Computed values

the gas-phase reaction TaCl4(OiPr) → TaHCl4 + Me2CO was studied in r²SCAN-D4//PBE0-D3(BJ) (remark: not checked against measurements), where its reaction enthalpy at 298 K equals 210.1 kJ/mol.

the gas-phase reaction La(OMe)3 → LaH(OMe)2 + HCHO was studied in r²SCAN-D4//PBE0-D3(BJ) (remark: not checked against measurements), where its reaction enthalpy at 298 K equals 275.7 kJ/mol.

the gas-phase reaction ZrEt(OMe)3 → ZrH(OMe)3 + C2H4 was studied in ωB97M(2)//PBE0-D3(BJ) (remark: not checked against measurements), where its reaction enthalpy at 298 K equals 116.0 kJ/mol.

the gas-phase reaction TiCl4 + C6H5OH → Ti(OC6H5)Cl3 + HCl (second reactant: a molecular model of a phenolic hydroxyl; surface modeled: an oxidised carbon mask, or a resist) was studied in CCSD(T)//ωB97X-D3(BJ) (remark: not checked against measurements), where its reaction enthalpy at 298 K equals -14.9 kJ/mol.

Within CCSD(T)//PBE0-D3(BJ), the gas-phase reaction Si(nBu)(NMe2)3 → SiH(NMe2)3 + C4H8 (C4H8: 1-butene) (remark: not checked against measurements) is found to have a reaction enthalpy at 298 K of 117.5 kJ/mol.

Within r²SCAN-D4//PBE0-D3(BJ), the gas-phase reaction SbH2(SMe) → SbH + MeSH (remark: not checked against measurements) is found to have a reaction enthalpy at 298 K of 131.9 kJ/mol.

the gas-phase reaction CH3N(CH3)CH2CH2NCH2 → CH3N(CH3)CH2CH2 + CH2N was studied in r²SCAN-D4//PBE0-D3(BJ) (remark: not checked against measurements), where its reaction enthalpy at 298 K equals 269.7 kJ/mol.

the gas-phase reaction Pt(CH2CHCH2)2 → PtH(CH2CHCH2) + CH2CCH2 was studied in r²SCAN+rVV10//PBE0-D3(BJ) (remark: not checked against measurements), where its reaction enthalpy at 298 K equals 271.9 kJ/mol.

Within RPBE//PBE0-D3(BJ), the gas-phase reaction Ru(dmpd)2 → Ru(dmpd) + dmpd (dmpd: 2,4-dimethylpentadienyl) (remark: not checked against measurements) is found to have a reaction enthalpy at 298 K of 339.7 kJ/mol.

Within ωB97M-V//ωB97X-D3(BJ), the bimolecular gas-phase exchange RuF₅ + AlH₃ → RuHF₄ + AlH₂F (remark: not checked against measurements) is found to have a reaction enthalpy at 298 K of -281.6 kJ/mol, a Gibbs energy of reaction at 100 °C and 1 bar of -287.4 kJ/mol, a Gibbs energy of reaction at 200 °C and 1 bar of -288.9 kJ/mol, a Gibbs energy of reaction at 300 °C and 1 bar of -290.2 kJ/mol and a Gibbs energy of reaction at 400 °C and 1 bar of -291.5 kJ/mol.

the gas-phase reaction SiBr2I2 → SiBrI2 + Br was studied in optB88-vdW//PBE0-D3(BJ) (remark: not checked against measurements), where its reaction enthalpy at 298 K equals 328.1 kJ/mol.

the gas-phase reaction Ir(MeCp)(cod) → Ir(cod) + MeCp (cod: 1,5-cyclooctadiene) was studied in r²SCAN-D4//PBE0-D3(BJ) (remark: not checked against measurements), where its reaction enthalpy at 298 K equals 444.4 kJ/mol.

the gas-phase reaction cyclo[C(CCH)CHCHCHCHCH] → cyclo[C(CCH)CHCCCHCH] + H2 was studied in CCSD(T)//PBE0-D3(BJ) (remark: not checked against measurements), where its reaction enthalpy at 298 K equals 381.7 kJ/mol.

the gas-phase reaction Al(N(CH3)2)2Br → AlH(N(CH3)2)Br + CH3NCH2 was studied in ωB97M(2)//PBE0-D3(BJ) (remark: not checked against measurements), where its reaction enthalpy at 298 K equals 165.3 kJ/mol.

the gas-phase reaction AlBr → Al + Br was studied in CCSD(T)//PBE0-D3(BJ) (remark: not checked against measurements), where its reaction enthalpy at 298 K equals 432.3 kJ/mol.

Within PBE0-D3(BJ), the gas-phase reaction VH4 + H2O → VH3(OH) + H2 (remark: not checked against measurements) is found to have a reaction enthalpy at 298 K of -175.0 kJ/mol and a reaction entropy at 298 K and 1 bar of -11 J/(mol K).

the gas-phase reaction Al(N(CH3)2)2(EtCp) → Al(cyclo[C(CH2)CHCHCHCH])(N(CH3)2)2 + CH3 was studied in PBE0-D3(BJ) (remark: not checked against measurements), where its reaction enthalpy at 298 K equals 311.2 kJ/mol and its reaction entropy at 298 K and 1 bar equals 183 J/(mol K).

the gas-phase ligand exchange Ti(N(CH3)2)4 + BH3 → TiH(N(CH3)2)3 + BH2N(CH3)2 was studied in PW6B95-D3(BJ)//ωB97X-D3(BJ) (remark: not checked against measurements), where its reaction enthalpy at 298 K equals -77.5 kJ/mol.

Within PW6B95-D3(BJ)//ωB97X-D3(BJ), the gas-phase reaction MoF6 + SiH(NH2)3 → MoHF5 + SiF(NH2)3 (second reactant: a molecular model of a hydride on nitride; surface modeled: silicon nitride) (remark: not checked against measurements) is found to have a reaction enthalpy at 298 K of -52.6 kJ/mol.

Within PW6B95-D3(BJ)//ωB97X-D3(BJ), the gas-phase silylation reaction Nb(N(CH₃)₂)5 + SiH₄ → Nb(N(CH₃)₂)4(SiH₃) + HN(CH₃)₂ (remark: not checked against measurements) is found to have a reaction enthalpy at 298 K of 49.8 kJ/mol.

the gas-phase reaction Al(CH3CH(CH2)CH3)2(acac) → Al(CH3CH(CH2)CH3)2 + acac (acac: acetylacetonate) was studied in r²SCAN+rVV10//PBE0-D3(BJ) (remark: not checked against measurements), where its reaction enthalpy at 298 K equals 567.3 kJ/mol.

Within PW6B95-D3(BJ)//ωB97X-D3(BJ), the gas-phase ligand exchange WH2Cp2 + SiH2Cl2 → WHCp2Cl + SiH3Cl (remark: not checked against measurements) is found to have a reaction enthalpy at 298 K of 24.2 kJ/mol.

the gas-phase abstraction NbBr5 + CH3 → NbBr4 + CH3Br was studied in r²SCAN-D4//ωB97X-D3(BJ) (remark: the same calculation in ωB97M-V missed its lab check on transition metals' reaction enthalpies), where its reaction enthalpy at 298 K equals -49.3 kJ/mol.

Within CCSD(T)//PBE0-D3(BJ), the gas-phase reaction InCl2(NHiPr) → InCl2(NH2) + propene (remark: not checked against measurements) is found to have a reaction enthalpy at 298 K of 66.4 kJ/mol.

the gas-phase reaction GeH3(SiMe3) → GeH2 + SiHMe3 was studied in PBE0-D3(BJ) (remark: not checked against measurements), where its reaction enthalpy at 298 K equals 178.1 kJ/mol and its reaction entropy at 298 K and 1 bar equals 149 J/(mol K).

Within PBE0-D3(BJ), the gas-phase reaction Ir(hfac)(cod) + NH3 → Ir(NH2)(cod) + Hhfac (cod: 1,5-cyclooctadiene, hfac: hexafluoroacetylacetonato) (remark: not checked against measurements; a species has a lower, rearranged form) is found to have a reaction enthalpy at 298 K of 188.5 kJ/mol and a reaction entropy at 298 K and 1 bar of 63 J/(mol K).

Within ωB97M(2)//PBE0-D3(BJ), the gas-phase reaction Co(MeCp)2 + H2O → Co(MeCp)(OH) + MeCpH (remark: not checked against measurements; far from the other functionals; a ground state's spin is unsure) is found to have a reaction enthalpy at 298 K of 235.2 kJ/mol.

Within r²SCAN-D4//ωB97X-D3(BJ), the bimolecular gas-phase exchange SnCl₂ + Zn(C₂H₅)₂ → Sn(C₂H₅)Cl + Zn(C₂H₅)Cl (remark: not checked against measurements) is found to have a reaction enthalpy at 298 K of -3.4 kJ/mol.

the gas-phase reaction MoCl5 + Si(NH2)(OSiH3)3 → Mo(NHSi(OSiH3)3)Cl4 + HCl (second reactant: a molecular model of an amino group on oxide; surface modeled: silicon oxynitride) was studied in PW6B95-D3(BJ)//ωB97X-D3(BJ) (remark: not checked against measurements), where its reaction enthalpy at 298 K equals -35.1 kJ/mol.

the gas-phase reaction MoBr3 → MoBr2 + Br was studied in PBE0-D3(BJ) (remark: not checked against measurements), where its reaction enthalpy at 298 K equals 321.4 kJ/mol and its reaction entropy at 298 K and 1 bar equals 137 J/(mol K).

the gas-phase reaction BMe2(NEt2) → BMe2(NHEt) + C2H4 was studied in CCSD(T)//PBE0-D3(BJ) (remark: not checked against measurements), where its reaction enthalpy at 298 K equals 71.5 kJ/mol.

the gas-phase protolysis TiI4 + (CH3)2NNH2 → Ti(CH3N(CH3)NH)I3 + HI was studied in PBE0-D3(BJ)//ωB97X-D3(BJ) (remark: the same calculation in ωB97M-V missed its lab check on transition metals' reaction enthalpies), where its reaction enthalpy at 298 K equals -12.5 kJ/mol.